{"compound": "Mo", "space_group": "Im-3m", "system": "randomly placed I atoms on Mo sites, 6.0 per 100 lattice sites", "method": "DFT-PBEsol", "root-mean-square displacement of the atoms from their lattice sites [Å]": 0.07, "largest principal strain against the perfect crystal at equal volume (in any cell, uncertain by up to 2 points) [%]": 0.2}
{"compound": "cubic CoSi₂", "space_group": "#225", "system": "gallium atoms randomly occupying silicon lattice sites, 2.9 per 100 lattice sites, or 4% of the Si sites", "method": "DFT-PBEsol", "root-mean-square displacement of the atoms from their lattice sites [Å]": 0.03, "largest principal strain against the perfect crystal at equal volume (in any cell, uncertain by up to 2 points) [%]": 0.3}
{"compound": "orthorhombic ZrSi₂", "space_group": "#63", "system": "disorder due to antisite defects, long-range order parameter 0.49, where 1 is ordered and 0 random", "method": "DFT-PBEsol", "remark": "the lattice partly rebuilt itself on relaxing; a cell changed shape, which a film might not allow; not fully relaxed", "root-mean-square displacement of the atoms from their lattice sites [Å]": 0.79, "largest principal strain against the perfect crystal at equal volume (in any cell, uncertain by up to 2 points) [%]": 5.8}
{"compound": "ZrN", "space_group": "Fm-3m", "system": "randomly placed Mo atoms on Zr sites, 2.9 per 100 lattice sites, or 6% of the Zr sites", "method": "DFT-PBEsol", "root-mean-square displacement of the atoms from their lattice sites [Å]": 0.03, "largest principal strain against the perfect crystal at equal volume (in any cell, uncertain by up to 2 points) [%]": 0.2}